H₂(ads) on CO-precovered Ir(111) with a CO areal density of 5.8 × 10^14 cm⁻², 1.03 nm² surface supercell by r2SCAN+rVV10//rev-vdW-DF2 (remark: the same calculation in rev-vdW-DF2 missed its lab check on clean surfaces) → E_ads (negative if bound) -0.09 eV, coverage-induced change in adsorption energy from the clean surface (positive if weaker) -0.04 eV
amorphous HfO₂ with 6.7 OH per 100 Å² of surface, reaction Ru(tmm)(CO)3 → Ru(tmm)(CO)2* + CO (Ru(tmm)(CO)3 = tricarbonyl(trimethylenemethane)ruthenium) at a full inhibitor layer of butylphosphonic acid (bound by BuPO3H2 + OH* → PC4H10O3* + H2O; 3.3 per nm²), less one molecule per cell,, A = 1.19 nm², P = 10 Pa by transition-state theory on ωB97M-V//r2SCAN+rVV10 (remark: not checked against measurements; an unconfirmed saddle; one patch of a glass that a learned potential made; with estimated vibrations) → log k (base 10, k in s⁻¹) for the surface reaction from the adsorbed state at 250 °C -6.9
Ta [Im-3m], free-standing 0.67 nm thick (111) film, 7 atomic layers, 300 K, current along [1-21] by PBEsol on rescaled r2SCAN geometries (remark: not checked against measurements; functionals differ widely on its moments) → ballistic conductance divided by width (Gb/W) 5.81 G₀/nm, ballistic conductance per unit cross-sectional area 0.679 ×10¹⁵ S/m², specific ballistic conductance (G/A) divided by its bulk value 0.376, conductivity relative to bulk at the same constant relaxation time 0.178
gaseous Ru(PF3)3, name: tris(trifluorophosphine)ruthenium by ωB97M-V//ωB97X-D3(BJ) (remark: a ground state's spin is unsure) → energy change of the cation on relaxation from the neutral geometry -1.24 eV, ΔE for anion relaxation from the neutral equilibrium structure -0.67 eV
anion fragmentation (C₂F₃I⁻ → CFI + CF₂⁻, gas phase), parent molecule: trifluoroiodoethylene by ωB97M-V//ωB97X-D3(BJ) (remark: not checked against measurements) → energy of dissociation at 0 K 4.51 eV
dissociation of adsorbed CHCHCHCC into adsorbed CHCHCH and C2 on the Si-terminated CoSi₂(111) surface by r2SCAN+rVV10//rev-vdW-DF2 (remark: the same calculation in rev-vdW-DF2 missed its lab check) → forward activation barrier from the adsorbed reactant 1.24 eV
Al_Ti in a stack of (010)-oriented m-HfO₂ between (001)-oriented TiN electrodes with an O excess of 3.7 nm⁻², site in the electrode's interface layer (interface 1), CN(N) = 5, CN(O) = 1, 9.4×10¹³ cm⁻² by HSE06 hybrid DFT (remark: one site in one model; a hybrid's energy for a metal is a doubtful reference; not checked against measurements) → E_form at the electrode's EF, chemical potentials from fcc Al and hcp Ti 1.41 eV
polar orthorhombic (Pca21) ZrO2 with Sr on 3.12% of the cation sites and Mo on 3.12% of the cation sites, stress-free, one quasi-random Zr30SrMoO64 cell, single domain, axis 1 the long one and 3 along the polarization as counted from fluorite by r2SCAN meta-GGA (remark: not checked against measurements) → C11 247 GPa, C22 349 GPa, C33 344 GPa, C23 107 GPa, C13 61 GPa, C12 86 GPa
gas-phase dissociation C2F5CH=CH2⁻ (much stretched) → CH2CHCF2CF2 + F⁻, parent molecule: 3,3,4,4,4-pentafluoro-1-butene by ωB97M-V//ωB97X-D3(BJ) (remark: not checked against measurements; the ion is at best metastable; a dipole-bound anion wouldn't show in this basis) → energy of dissociation at 0 K 1.89 eV
amorphous-phase Si₃N₄, reaction Si-N + HF → Si-F + H-N of one molecule with one Si-N bond, for one 1.75 Å Si–N linkage taken as typical, its attacked Si starting with 4 bonds to N and its outgoing N with 3 to Si at 113° and 123° to the linkage, once the molecule has reacted by r2SCAN+rVV10 (remark: a learned potential made the glass; other bonds change too; the molecule splits at another bond first; the attacked bond doesn't fully break) → net Bader charge of the silicon atom under attack 3.12 e, net Bader charge on the departing N -2.03 e, Bader charge on the F atom of the molecule -0.91 e, Bader charge on the transferred H atom 0.46 e
reaction Ni(acac)* → Ni(CH3C(O)CHC(CH2)O)* + H* on Ni/Si-terminated NiSi(010) (axes b < a < c), acac: acetylacetonate by RPBE//rev-vdW-DF2 (remark: this method puts whole depositions too far uphill) → reaction energy at infinite separation of the adsorbed species -0.44 eV
decomposition SiF₃I* → SiF₃* + I* over MnP-structured RhSi (011), Si termination, axes b < a < c by RPBE//rev-vdW-DF2 (remark: the reactant is unbound in this method, so this means little) → forward activation barrier from the adsorbed reactant 0.80 eV